{"compound": "(V_S + F) near the interface of monolayer WS2 with an overlying amorphous HfO2 film", "system": "located in the single layer of WS2, 1.5 Å off interface #1", "method": "HSE06+D3(BJ)", "remark": "one site in one model; this method missed its lab check", "isotropic W-183 hyperfine coupling constant of the atom with the largest spin density, charge state 0 [MHz]": 13.2}
{"compound": "Se vacancy with added 2 H near the interface of amorphous Al2O3 on monolayer WSe2", "system": "located in the single layer of WSe2, 1.6 Å off interface #1", "method": "HSE06+D3(BJ)", "remark": "one site in one model; this method missed its lab check", "isotropic W-183 hyperfine coupling constant of the atom with the largest spin density, charge state -1 [MHz]": -35.3}
{"compound": "W on Hf's site near the interface of monoclinic HfO2(001) on amorphous SiO2", "system": "interface 2, 1.1 Å deep in monoclinic HfO2, 7 bonds to O", "method": "HSE06 hybrid DFT", "remark": "one site in one model; this method missed its lab check", "isotropic W-183 hyperfine coupling constant of the atom with the largest spin density, charge state +1 [MHz]": -153.0}